Relaxed structures from a DFT study of interstitial H in amorphous In-Ga-Mg oxide (In:Ga:Mg = 1:1:1)

They can include metastable forms and reference structures, such as a clean host or a free molecule. Learned potentials proposed many of the starting structures, and made any amorphous part.

A periodic cell (Ga22HIn22Mg22O88, charge -1), relaxed in r2SCAN:
155
Lattice="12.3275 0 0 0 12.3275 0 0 0 12.3275" pbc="T T T"
O 11.222 3.602 0.181
In 1.081 3.303 0.354
Mg 3.22 9.242 0.432
Mg 7.67 1.487 0.587
O 6.601 9.976 0.688
O 5.897 2.606 0.782
In 4.177 3.88 0.814
In 11.285 5.685 0.848
In 6.531 7.852 0.908
Mg 2.123 12.296 0.929
Mg 2.426 6.565 0.961
O 4.367 7.649 0.95
O 4.034 12.301 1.114
O 11.089 1.018 1.263
O 0.965 5.244 1.276
O 7.113 5.36 1.444
O 8.607 7.783 1.371
Ga 10.163 8.716 1.376
O 11.51 10.16 1.631
In 9.976 11.724 1.819
O 2.547 3.006 1.874
O 11.504 7.487 1.886
Mg 10.38 3.127 2.011
O 8.535 2.519 2.075
O 7.87 0.09 2.163
Ga 7.304 10.696 2.223
O 2.763 9.732 2.401
In 6.792 3.624 2.483
O 9.985 5.092 2.475
O 12.269 3.115 2.685
Mg 8.328 6.377 2.675
O 4.784 4.211 2.815
O 9.039 10.011 2.752
Mg 4.223 11.316 2.753
O 1.359 12.174 2.818
O 2.8 6.429 2.988
O 6.374 7.384 2.994
Mg 0.753 10.267 2.97
In 12.192 1.206 3.3
In 1.433 4.521 3.277
Mg 4.817 6.133 3.319
Mg 3.716 2.477 3.394
O 5.942 10.416 3.375
Ga 2.711 8.226 3.5
Ga 11.837 7.283 3.684
O 10.287 0.344 3.873
O 4.012 0.58 3.939
In 8.366 1.4 3.955
O 0.911 8.428 4.02
Ga 5.91 8.737 4.123
O 10.141 7.868 4.286
Ga 9.989 9.704 4.34
O 6.838 2.88 4.41
Ga 10.113 4.875 4.356
O 12.048 5.57 4.351
O 9.985 3.019 4.473
O 8.337 5.635 4.537
O 11.69 10.441 4.462
O 4.155 8.438 4.627
O 2.602 3.469 4.678
Mg 2.189 0.039 4.823
O 5.323 5.809 5.244
O 0.288 0.766 5.366
O 2.061 10.492 5.435
O 7.276 0.38 5.466
O 7.04 8.557 5.585
O 9.305 10.782 5.637
Ga 10.981 12.071 5.657
In 5.057 0.482 5.764
In 6.953 4.423 5.839
Ga 0.46 9.676 5.836
In 8.766 7.221 5.939
Mg 7.237 10.696 5.938
In 3.688 4.698 5.975
O 5.284 10.777 6.054
O 1.955 5.634 6.342
O 3.042 0.907 6.414
Mg 0.038 5.219 6.392
O 10.289 5.33 6.366
In 10.392 2.843 6.5
In 3.657 9.646 6.459
Mg 5.76 7.252 6.642
O 12.315 3.346 6.874
O 0.624 8.204 6.886
O 10 0.838 6.96
In 1.38 1.871 7.03
O 5.233 3.746 6.97
O 9.994 8.498 6.993
O 11.697 10.8 6.993
O 8.389 3.302 7.115
Mg 7.751 1.312 7.17
O 3.77 7.538 7.152
O 7.419 6.089 7.252
Ga 1.894 7.007 7.531
Ga 9.695 10.231 7.476
O 5.74 1.057 7.667
O 7.867 10.552 7.786
Mg 11.378 7.691 8.103
O 0.134 5.995 8.233
Ga 4.772 2.533 8.265
In 9.127 5.091 8.266
O 3.644 9.746 8.51
O 3.04 3.055 8.599
O 6.075 8.092 8.555
O 0.709 0.928 8.786
Mg 9.949 0.65 8.996
Ga 4.104 7.955 9.015
In 0.205 10.97 9.026
O 8.099 1.267 9.113
O 9.75 6.909 9.109
Ga 7.058 9.554 9.073
O 10.279 11.03 9.117
Mg 6.496 6.289 9.331
O 2.277 7.235 9.356
Mg 5.964 0.257 9.508
O 10.588 4.018 9.473
O 4.562 6.074 9.582
O 7.577 4.636 9.714
Ga 12.243 4.888 9.661
O 12.048 8.732 9.689
O 5.644 2.445 9.935
Ga 7.434 2.754 9.938
In 2.75 10.855 10.017
O 3.825 0.332 10.143
In 2.111 1.757 10.087
O 6.001 10.677 10.093
Mg 3.22 4.547 10.178
O 1.2 3.879 10.5
Ga 0.961 7.647 10.536
O 8.292 9.531 10.49
O 10.663 1.424 10.624
H 4.942 9.475 10.679
Ga 10.34 7.225 10.771
O 4.211 8.826 10.871
Ga 9.988 10.329 10.892
O 12.06 6.277 10.991
Ga 10.216 3.13 11.059
O 11.704 11.196 11.269
O 6.577 6.783 11.371
O 3.38 2.752 11.519
Mg 4.596 6.835 11.451
Ga 7.277 10.897 11.535
O 6.72 0.388 11.554
O 8.405 2.99 11.572
O 9.675 5.882 11.848
O 10.601 8.746 11.838
Ga 11.691 0.595 11.866
In 4.767 1.134 11.934
In 7.792 5.135 11.856
O 1.097 1.244 12.025
O 3.405 5.408 12.019
O 2.064 10.708 12.084
O 1.567 8.078 12.226
O 9.073 11.329 12.214
Mg 0.284 9.743 12.263

A periodic cell (Ga22HIn22Mg22O88, charge -1), relaxed in HSE06:
155
Lattice="12.3275 0 0 0 12.3275 0 0 0 12.3275" pbc="T T T"
O 11.21 3.6 0.185
In 1.06 3.295 0.359
Mg 3.203 9.241 0.43
Mg 7.665 1.484 0.587
O 6.622 9.977 0.686
O 5.88 2.573 0.803
In 4.175 3.862 0.811
In 11.282 5.685 0.851
O 4.365 7.668 0.928
In 6.521 7.861 0.912
Mg 2.113 12.277 0.927
Mg 2.427 6.555 0.955
O 4.017 12.28 1.115
O 11.102 0.991 1.259
O 0.957 5.235 1.278
O 7.149 5.33 1.426
O 8.583 7.796 1.412
Ga 10.154 8.703 1.382
O 11.498 10.156 1.645
In 9.967 11.723 1.808
O 2.538 3.009 1.856
O 11.49 7.478 1.899
Mg 10.378 3.133 2.024
O 8.541 2.506 2.07
O 7.872 0.088 2.169
Ga 7.304 10.697 2.225
O 2.753 9.733 2.399
In 6.795 3.61 2.459
O 9.996 5.09 2.484
O 12.269 3.092 2.686
Mg 8.324 6.357 2.669
O 4.793 4.202 2.796
O 9.04 10.024 2.755
Mg 4.216 11.312 2.756
O 1.353 12.172 2.82
O 2.804 6.439 2.975
O 6.342 7.367 2.982
Mg 0.745 10.266 2.972
In 12.181 1.188 3.296
In 1.416 4.516 3.261
Mg 4.807 6.112 3.319
Mg 3.7 2.478 3.379
O 5.935 10.397 3.358
Ga 2.709 8.229 3.493
Ga 11.838 7.289 3.694
O 10.284 0.346 3.874
O 4.019 0.585 3.936
In 8.371 1.41 3.951
O 0.914 8.432 4.019
Ga 5.897 8.723 4.114
O 10.16 7.891 4.309
Ga 9.999 9.722 4.332
O 6.88 2.919 4.393
Ga 10.122 4.881 4.367
O 12.057 5.574 4.352
O 9.986 3.026 4.474
O 8.361 5.664 4.547
O 11.699 10.447 4.474
O 2.612 3.51 4.639
O 4.143 8.456 4.624
Mg 2.187 0.035 4.814
O 5.317 5.812 5.244
O 0.283 0.754 5.359
O 7.272 0.405 5.463
O 2.065 10.498 5.465
O 7.026 8.556 5.575
O 9.312 10.78 5.641
Ga 10.975 12.075 5.662
In 5.044 0.482 5.764
In 6.958 4.439 5.831
Ga 0.464 9.682 5.848
In 8.749 7.246 5.933
Mg 7.237 10.713 5.941
In 3.689 4.697 5.955
O 5.284 10.79 6.046
O 3.03 0.944 6.38
Mg 0.061 5.182 6.403
O 10.31 5.288 6.373
O 1.974 5.624 6.365
In 10.382 2.855 6.495
In 3.67 9.654 6.459
Mg 5.759 7.25 6.646
O 12.315 3.309 6.872
O 5.228 3.745 6.942
O 0.617 8.201 6.886
O 10.014 0.853 6.963
In 1.349 1.822 7.035
O 9.977 8.485 7.009
O 11.693 10.799 6.999
O 8.385 3.317 7.111
Mg 7.731 1.339 7.169
O 7.426 6.094 7.236
O 3.773 7.561 7.15
Ga 1.898 7.014 7.528
Ga 9.698 10.222 7.476
O 5.721 1.061 7.661
O 7.873 10.539 7.779
Mg 11.372 7.648 8.079
O 0.155 5.969 8.238
Ga 4.779 2.554 8.257
In 9.128 5.091 8.265
O 3.65 9.768 8.504
O 3.058 3.057 8.627
O 6.079 8.095 8.563
O 0.753 0.905 8.806
Mg 9.923 0.644 8.995
Ga 4.105 7.973 9.011
In 0.191 10.973 9.029
O 8.094 1.294 9.104
O 9.765 6.876 9.107
Ga 7.055 9.565 9.073
O 10.282 11.028 9.118
Mg 6.486 6.298 9.348
O 2.276 7.282 9.34
Mg 5.938 0.273 9.51
O 10.59 4.015 9.486
O 4.553 6.088 9.589
O 7.584 4.655 9.72
Ga 12.251 4.869 9.67
O 11.971 8.632 9.723
O 5.651 2.452 9.916
Ga 7.432 2.772 9.946
In 2.733 10.842 10.013
In 2.135 1.762 10.097
O 6.007 10.695 10.086
O 3.809 0.311 10.166
Mg 3.241 4.524 10.196
O 1.208 3.858 10.517
Ga 0.97 7.627 10.539
O 8.288 9.558 10.486
O 10.667 1.412 10.617
Ga 10.428 7.263 10.732
H 4.935 9.485 10.675
O 4.206 8.84 10.858
Ga 9.981 10.339 10.903
O 12.098 6.242 11.004
Ga 10.218 3.112 11.059
O 11.7 11.188 11.273
O 6.575 6.787 11.387
O 3.412 2.733 11.52
Mg 4.595 6.839 11.452
Ga 7.274 10.905 11.531
O 6.708 0.393 11.555
O 8.408 3.009 11.568
In 7.847 5.186 11.844
O 9.707 5.959 11.85
Ga 11.697 0.588 11.86
O 10.585 8.766 11.859
In 4.761 1.107 11.954
O 1.098 1.244 12.025
O 3.423 5.397 12.028
O 2.05 10.697 12.074
O 1.56 8.072 12.227
O 9.067 11.354 12.208
Mg 0.268 9.737 12.277
